Computed values

* Mg4Au5Sb (space group P4/mmm): DFT (r2SCAN) Au 5d PDOS per atom integrated over occupied states 9.8, centre of gravity of the occupied Au 5d states with respect to the Fermi energy -4.99 eV, Sb 5s PDOS per atom integrated over occupied states 1.9, centre of gravity of the occupied Sb 5s states with respect to the Fermi energy -9.17 eV, Sb 5p PDOS per atom integrated over occupied states 3.5, centre of gravity of the occupied Sb 5p states with respect to the Fermi energy -3.70 eV
* Sc4As3Te (space group Cmmm): DFT (r2SCAN) principal component of the electric field gradient at the tellurium site 1.54 ×10²¹ V/m², Te-site field-gradient asymmetry parameter 0.72
* TiIr4Zn2In (space group P4/mmm): DFT (r2SCAN) DOS at EF with SOC 0.19 per eV per atom
* CsAgGeF6 (space group P312): DFT (r2SCAN) E_above_hull 23 meV/atom, cohesive energy 3.92 eV/atom, theoretical density 3.93 g/cm^3